Computed values

We ran DFT (r2SCAN) on the (11-20) hexagonal AlCuNiZr surface (space group #187) (t<sub>film</sub> = 4.1 Å) and found that its average nearest-neighbor distance ⟨d<sub>NN</sub>⟩ is 2.483 Å, its height difference between the highest and lowest nuclei in the film is 2.338 Å and its separation of the closest pair of atoms is 2.407 Å.
When a nanosheet of monoclinic GeSeTe (space group #12) (2 ML) is calculated with r2SCAN+D3(BJ), the average nearest-neighbor distance ⟨d<sub>NN</sub>⟩ is 2.475 Å, the thickness between the outermost atoms is 13.04 Å and the average spacing between adjacent layers is 7.345 Å.
When the (11-20) surface of Sn2AsTe (space group R3m) (4.1 Å film) is calculated with DFT (r2SCAN), the average nearest-neighbor distance ⟨d<sub>NN</sub>⟩ is 2.811 Å, the height difference between the highest and lowest nuclei in the film is 2.534 Å and the separation of the closest pair of atoms is 2.741 Å.
When the (10-10) trigonal Rh<sub>3</sub>Y<sub>2</sub>Zr surface (space group #164) (t<sub>film</sub> = 16.3 Å) is calculated with DFT (r2SCAN), the average nearest-neighbor distance ⟨d<sub>NN</sub>⟩ is 2.791 Å, the height difference between the highest and lowest nuclei in the film is 15.19 Å and the separation of the closest pair of atoms is 2.673 Å.
We ran r2SCAN+D3(BJ) on a nanosheet of trigonal AsClTe (space group #156) (3 ML) and found that its average nearest-neighbor distance ⟨d<sub>NN</sub>⟩ is 2.743 Å, its thickness between the outermost atoms is 15.74 Å and its average spacing between adjacent layers is 6.295 Å.
When the (100) tetragonal CuIr<sub>2</sub>Nb surface (space group #139) (t<sub>film</sub> = 7.9 Å) is calculated with DFT (r2SCAN), the average nearest-neighbor distance ⟨d<sub>NN</sub>⟩ is 2.630 Å, the height difference between the highest and lowest nuclei in the film is 6.090 Å and the separation of the closest pair of atoms is 2.615 Å.
We ran r2SCAN+D3(BJ) on a nanosheet of rhombohedral FGaS (space group #160) (1 monolayer) and found that its average nearest-neighbor distance ⟨d<sub>NN</sub>⟩ is 1.916 Å, its thickness between the outermost atoms is 2.703 Å and its cell length a is 3.620 Å.
We ran DFT-PBEsol on the (010) orthorhombic Au<sub>5</sub>FePd<sub>6</sub> surface (space group #65) (t<sub>film</sub> = 6.0 Å) and found that its average nearest-neighbor distance ⟨d<sub>NN</sub>⟩ is 2.702 Å, its height difference between the highest and lowest nuclei in the film is 4.015 Å and its separation of the closest pair of atoms is 2.639 Å.
We ran DFT (r2SCAN) on the (100) orthorhombic CdPb<sub>4</sub>S<sub>5</sub> surface (space group #71) (t<sub>film</sub> = 4.1 Å) (remark: doubtful: the cells may differ in a second way, such as a distortion that only some of them made, so their differences needn't come from the stated change) and found that its average nearest-neighbor distance ⟨d<sub>NN</sub>⟩ is 2.627 Å.
We ran DFT (r2SCAN) on the (100) tetragonal NbPd<sub>7</sub> surface (space group #139) (t<sub>film</sub> = 9.8 Å) and found that its average nearest-neighbor distance ⟨d<sub>NN</sub>⟩ is 2.690 Å, its height difference between the highest and lowest nuclei in the film is 7.956 Å and its separation of the closest pair of atoms is 2.615 Å.
When the (100) surface of Pd5Zn2Al (space group I4/mmm) (4.0 Å film) is calculated with DFT (r2SCAN), the average nearest-neighbor distance ⟨d<sub>NN</sub>⟩ is 2.552 Å, the height difference between the highest and lowest nuclei in the film is 2.790 Å and the separation of the closest pair of atoms is 2.506 Å.
We ran DFT (r2SCAN) on the (11-20) surface of MgYAlGe2 (space group P3m1) (4.2 Å film) and found that its average nearest-neighbor distance ⟨d<sub>NN</sub>⟩ is 2.601 Å, its height difference between the highest and lowest nuclei in the film is 2.415 Å and its separation of the closest pair of atoms is 2.497 Å.